Q: What does r²SCAN give for an In atom (bonded to 6 O; 2.60 Å from the defect) at an O vacancy holding two H (charge +2; as one H on metal and a hydroxyl; the missing O was bonded to 2 Ga and 2 Zn; nearest metals Ga at 1.8 Å, Ga at 1.9 Å, Zn at 2.6 Å, Zn at 3.4 Å and Zn at 3.6 Å) in amorphous InGaZnO4 of low density (5.24 g/cm³) (remark: such values missed their lab check, which had only other elements; a learned potential made the glass; includes a lasting rearrangement of the glass)?
A: The QCC C_Q for In-115 is -172 MHz and the quadrupolar asymmetry parameter η<sub>Q</sub> is 0.41.